First-principles data

crystal; space group; case; functional; result
Sr2PtAs2; Immm; -; r2SCAN; magnetic moment 0.00 μB per atom
ordered Mg0.2Cd0.8Cu; #123; (111) facet; r2SCAN; surface energy per unit area 1.09 J/m²